{"formula": "La4HfTi3O14", "sg": "R-3m", "xc": "HSEsol", "remark": "doubtful: it includes the strain energy of another functional's geometry", "energy of mixing from La2Ti2O7 and La2Hf2O7 in the Fd-3m structure [meV/atom]": 2.135}